Within r2SCAN+rVV10, double perovskite Cs2BiCuBr6 is found to have a heat of formation of -1.3 eV per atom.